{"compound": "Pb2Ta2O7", "space_group": "C2/c", "method": "r2SCAN+rVV10", "K0 [GPa]": 97}
{"compound": "Pd2AlGe", "space_group": "P21/m", "method": "r2SCAN", "K0 [GPa]": 136}
{"compound": "Ta6B4C5", "space_group": "C2/m", "method": "r2SCAN", "K0 [GPa]": 319}
{"compound": "Ti4C3As", "space_group": "P63/mmc, #194", "method": "PBEsol", "K0 [GPa]": 215}
{"compound": "Sn5O6", "space_group": "P21/c, #14", "method": "r2SCAN+rVV10", "K0 [GPa]": 34}
{"compound": "LiAgHgGeS4", "space_group": "Pc, #7", "method": "r2SCAN", "K0 [GPa]": 48}
{"compound": "Sr2OF2", "space_group": "P-3m1, #164", "method": "r2SCAN", "K0 [GPa]": 79}
{"compound": "K8Mg8IrBi7", "space_group": "P4mm, #99", "method": "r2SCAN+rVV10", "K0 [GPa]": 24}
{"compound": "GdAg24InAl6F48", "space_group": "P1, #1", "method": "r2SCAN", "K0 [GPa]": 58}
{"compound": "SrNdGaO4", "space_group": "P4/nmm, #129", "method": "r2SCAN", "K0 [GPa]": 138}
{"compound": "Nb6AlBi", "space_group": "P4/nmm, #129", "method": "r2SCAN", "K0 [GPa]": 83}
{"compound": "WTcIr2", "space_group": "Ama2, #40", "method": "r2SCAN", "K0 [GPa]": 361}
{"compound": "PtSnS", "space_group": "Pca21", "method": "r2SCAN+rVV10", "K0 [GPa]": 132}
{"compound": "Cd4Ni3O10", "space_group": "P21/c, #14", "method": "r2SCAN", "K0 [GPa]": 133}
{"compound": "Co2HfGe", "space_group": "Pnma, #62", "method": "r2SCAN", "K0 [GPa]": 159}
{"compound": "Mg4NiO5", "space_group": "Ama2, #40", "method": "r2SCAN+U", "K0 [GPa]": 161}